Simulation summary

BiSnSbO6 (space group P312), self-trapped hole
functional: r2SCAN meta-GGA
remark: no self-trapped carrier was found
stabilisation energy of the self-trapped state: 0.00 eV

FeSb2O6 (space group P42/mnm, #136), (110) surface, terminated by 3 O, with Fe2Sb4O6 beneath
functional: r2SCAN meta-GGA
direction-averaged surface stress (tensile positive): 1.2 N/m

CaCo0.5Mg0.5Si2O6 (space group C2/c, #15), disordered solid solution
functional: r²SCAN+U
formation enthalpy: -3.08 eV atom⁻¹

Si (space group Fd-3m, #227), tin interstitial migration, diamond-cubic, charge state 0
functional: r2SCAN meta-GGA
remark: In r2SCAN a form with the displaced host atom further from the guest, or the host further rearranged, lies up to 0.1 eV below the lowest compact form
energy barrier for three-dimensional migration: 0.73 eV

Ge3Sb2O9 (space group P63/m), O vacancy, site 6h at 0.26 0.19 0.25
functional: r²SCAN+rVV10 with HSE06 band edges
remark: From another starting structure this defect rearranged the whole cell, so a lower form exists, its energies are upper limits, and its levels may be wrong
number of unpaired electrons (q = 0): 0.00
number of unpaired electrons (q = -1): 1
number of unpaired electrons (q = -2): 0.00

zinc-blende Ge0.5Si0.5, Ta_Si defect
functional: r²SCAN with HSE06 band edges
remark: further charges may be stable
transition level ε(1-/0) measured from the VBM: 0.72 eV
transition level ε(1-/0) measured down from the CBM: 0.38 eV

2H-CuGaO2 (space group P63/mmc, #194), copper–gallium anti-site defect pair, charge: 0
functional: r2SCAN meta-GGA
formation energy of a close antisite pair: 3.02 eV

Ba3Te2O9 (space group P63/mmc, #194), N_O defect, Wyckoff position 6h (0.86, 0.71, 0.25)
functional: HSE06 hybrid DFT
transition level ε(0/1+) measured from the VBM: 1.02 eV
transition level ε(0/1+) measured down from the CBM: 3.47 eV
transition level ε(1-/0) measured from the VBM: 2.19 eV
transition level ε(1-/0) measured down from the CBM: 2.30 eV

YCuAgIn (space group F-43m, #216), (100) surface, terminated by a half layer of CuAg, with YIn beneath
functional: r2SCAN meta-GGA
electron work function: 3.93 eV

Ba5SrO6 (space group C2/m, #12), V_Ba defect, Wyckoff position 4g (0, 0.34, 0)
functional: r²SCAN with HSE06 band edges
remark: further charges may be stable
ZPL of the conduction-band-to-defect transition (initial charge state -1): 2.78 eV

Ba2CoSi2O7 (space group P-421m, #113), neutral V_Co defect, Co-rich regime
functional: r²SCAN+U
formation energy E_f: 4.77 eV

Co7NiSi16 (space group Fm-3m, #225), (110) surface, Co4Si8-terminated, with Co3NiSi8 beneath
functional: r2SCAN meta-GGA
electron work function: 4.97 eV

stannite-type Cu2CdSiTe4, Ni_Cu defect
functional: r²SCAN+rVV10 with HSE06 band edges
transition level ε(0/1+) measured from the VBM: 0.37 eV
transition level ε(0/1+) measured down from the CBM: 0.93 eV
transition level ε(1-/0) measured from the VBM: 0.98 eV
transition level ε(1-/0) measured down from the CBM: 0.31 eV

LuYO2(O2) (space group Cm), (010) surface, ending in LuYO2(O2) over LuYO2(O2)
functional: r2SCAN meta-GGA
filled surface-state position with respect to the VB maximum: 0.49 eV
energy of the lowest unoccupied surface state below the CBM: 0.71 eV
direction-averaged surface stress (tensile positive): 0.8 N/m

K2Na4Be2O5 (space group P42/mnm, #136), Mg_Na defect, 4e site, x = 0, y = 0, z = 0.23, in the growth limit that most favours the defect
functional: r²SCAN with HSE06 band edges
remark: further charges may be stable
ΔHf (EF = E_VBM + Eg/2): -0.08 eV

YCuSe2 (space group P2/m, #10), V_Se defect, Wyckoff position 2n (0.26, 0.5, 0.17)
functional: HSE06 hybrid DFT
remark: further charges may be stable
transition level ε(0/2+) measured from the VBM: 0.81 eV
transition level ε(0/2+) measured down from the CBM: 0.80 eV